When Si at the Ga position in tetragonal GaMnNiPd [I-4m2] (x_Si = 12.5%) is calculated with r²SCAN+rVV10, the density of states within about 0.4 eV of the Fermi energy is 0.381 states/eV per atom, the DOS spin polarization near E<sub>F</sub> is -2.61 %, the cell spin magnetic moment is 35.77 Bohr magnetons and the max. atomic spin moment m<sub>s</sub> is 3.920 Bohr magnetons. We ran PBEsol on a neutral Na-on-Ba antisite (site 1 of 2) in NaBa3Ta2O9 [P-3m1] (30-atom cell, from the pure elements) and found that its E<sub>f</sub> is 5.18 eV. We ran HSE06 on the (100) surface of Mn2Hg5 [P4/mbm] (14.6 Å film) and found that its work function φ is 4.07 eV. We ran r²SCAN+SOC on rhombohedral O<sub>18</sub>PbTi<sub>17</sub> [R3m] and found that its density of states within about 0.4 eV of the Fermi energy is 0.209 states/eV per atom. We ran HSE06 on the (10-10) surface of TiPdAl [P63/mmc] (15.4 Å film) and found that its theoretical band-gap energy is 0.00 eV. When a rhombohedral Mn<sub>7</sub>Nb<sub>6</sub>(10-11) slab [R-3m] (slab thickness = 8.2 Å) is calculated with PBEsol, the density of states within about 0.2 eV of the Fermi energy is 1.331 states/eV per atom, the DOS spin polarization near E<sub>F</sub> is 5.84 % and the max. atomic spin moment m<sub>s</sub> is 3.254 Bohr magnetons. We ran PBEsol on Lu substituting for Sn in fluorite-type PtSn2 [Fm-3m] (1 in 16) and found that its energy of substitution is -1.67 eV. When the neutral N vacancy (next to 3 Al and 1 Nb) in trigonal AlC<sub>2</sub>N<sub>2</sub>Nb<sub>3</sub> [P3m1] (supercell of 32 atoms) is calculated with PBEsol, the density of states within about 0.4 eV of the Fermi energy is 0.519 states/eV per atom. We ran WC on a hexagonal CoMoP<sub>2</sub>(11-20) slab [P6<sub>3</sub>/mmc] (slab thickness = 8.2 Å) and found that its density of states within about 0.2 eV of the Fermi energy is 0.727 states/eV per atom. When a tetragonal AlCo<sub>4</sub>Ti<sub>5</sub>(101) slab [P4/mmm] (slab thickness = 8.5 Å) is calculated with r²SCAN (remark: doubtful), the surface energy σ is 2.50 J/m2. We ran optB88-vdW on Sb at the Ir position in post-perovskite CaIrO<sub>3</sub> (1 of 6 replaced) and found that its density of states within about 0.4 eV of the Fermi energy is 0.436 states/eV per atom. We ran SG4 on a rhombohedral Ag<sub>2</sub>AuGaLa<sub>4</sub>(10-10) slab [R-3m] (slab thickness = 4.6 Å) and found that its work function φ is 2.69 eV. We ran HSE06 on the (100) surface of NaAg2AsO4 [I-42m] (9.9 Å film) and found that its VBM depth below vacuum is 6.59 eV. When Pt3TeSe5 [R3] is calculated with rVV10 (remark: without LO-TO splitting), the ω<sub>max</sub>(Γ) is 197 1/cm. When orthorhombic Co<sub>10</sub>Cu<sub>4</sub>TaV [Cmmm] is calculated with PBEsol (remark: doubtful), the theoretical band-gap energy is 0.00 eV. When a trigonal BaCa<sub>2</sub>P<sub>2</sub>(10-11) slab [P-3m1] (slab thickness = 14.5 Å) is calculated with HISS, the theoretical lowest direct bandgap is 2.544 eV. When Sc at the Zr position in hexagonal Cu<sub>2</sub>SnZr [P6<sub>3</sub>/mmc] (1 of 8 replaced) is calculated with HSE06, the energy of substitution is -0.66 eV. We ran HSE06 on trigonal BaO<sub>6</sub>RuV [P312] (remark: not the ground state) and found that its theoretical band-gap energy is 1.60 eV. When tetragonal AuInTe<sub>2</sub> [I-42m] is calculated with MACE-MPA-0+D3(BJ) (machine-learned potential), the ΔH<sub>f</sub> is -0.16 eV/atom. When neutral Ga on the Al site (site 3 of 4) in orthorhombic Al<sub>7</sub>GaN<sub>8</sub> [Fmm2] (64-atom cell, chemical potentials of the pure elements) is calculated with r²SCAN, the E<sub>f</sub> is 2.42 eV. When tetragonal AuBaMg<sub>2</sub>Zn [I4mm] is calculated with PBEsol, the softest optical mode frequency at q = 0 (negative if unstable) is 72.52 1/cm. We ran r²SCAN+rVV10 on neutral Ca on the I site (site 1 of 2) in rhombohedral Ca<sub>2</sub>HgI<sub>4</sub> [R-3m] (supercell of 28 atoms) and found that its average nearest-neighbor outward relaxation at the defect site is -0.121 Å and its greatest distance moved by any host atom is 0.579 Å. When a cubic AlInScY(110) slab [F-43m] (slab thickness = 10.0 Å) is calculated with MACE-MPA-0 (machine-learned potential), the surface energy σ is 0.98 J/m2. When Nb3MoCN2 [Immm] is calculated with HSE06, the theoretical band-gap energy is 0.00 eV.